DFT results

Ge4SeS3 in P-1, Si on Se's site, an ordered alloy, with the pure elements as reservoirs
functional: hybrid DFT (HSE06)
remark: not converged with the cell's size; not checked against measurements
formation energy with Fermi level at valence band top (charge -1): 3.28 eV

gaseous Si(CH3)3(N(C(CH3)(NCH3))(CH3))
functional: ωB97X-D3(BJ)
dipole moment: 2.27 D

Ni substituting for Al at the Σ3 (112)[1-10] symmetric tilt grain boundary of L1₂ Al3Sc, solute coverage 0.61 atoms/nm²
functional: DFT (PBEsol)
remark: not checked against measurements
segregation energy from the same sort of site in bulk Al3Sc (negative if bound) (most stable site): -0.21 eV

carbon in Fd-3m, nearest-neighbor Ge_C–C_i pair, charge -1, Cs symmetry, local vibrational mode: the 5th highest of 5 found about its light atoms, mostly of atoms other than the defect's C
functional: DFT (r2SCAN)
remark: the defect has a further local mode, which wasn't calculated
isotope shift of the harmonic wavenumber (¹³C in place of ¹²C at the defect's C): -2.0 cm-1

amorphous InGaO_x (In/Ga = 1/5), O atom (bonded to 3 Ga; 3.41 Å from the defect) at interstitial H (charge +1; as a hydroxyl; nearest metals Ga at 2.2 Å, Ga at 2.5 Å, In at 2.6 Å, Ga at 2.8 Å and Ga at 3.0 Å)
functional: LAK on r2SCAN geometries
remark: such values missed their lab check; a learned potential made the glass
quadrupole coupling C_Q of ¹⁷O: 4.30 MHz

α-cristobalite SiO2(101) surface with OSiMe3 and OH densities of 2.4 and 2.4 nm⁻², reaction O-H* + WF6 → O-WF5* + HF (first ligand exchange), A_cell = 1.63 nm²
functional: RPBE//r2SCAN+rVV10
remark: not checked against measurements
adsorption energy before reaction (negative if bound): 0.72 eV
reaction energy (from the separated reactants to the separated products): 1.08 eV
reaction energy (from the separated reactants to the separated products, at the best site found): 1.00 eV
reaction energy (from the separated reactants to the adsorbed products, before desorption): 1.03 eV
desorption energy of the gaseous product: 0.05 eV

amorphous Ga2O3, Ga atom (bonded to 5 O at 1.83 to 2.22 Å), defect-free, quenched sample 8
functional: LAK on r2SCAN geometries
remark: such values missed their lab check; a learned potential made the glass
quadrupole coupling C_Q of ⁷¹Ga: 21.8 MHz

adsorbate-free TiN(100), etch step XeF2(g) → 2 F (each on 1 Ti) + Xe (near the surface, with no covalent bond to it) (XeF2 breaking its Xe-F bond), 1.16 nm² slab cell
functional: r2SCAN+rVV10
remark: not checked against measurements
reaction energy (from the separated reactants to the product): -8.19 eV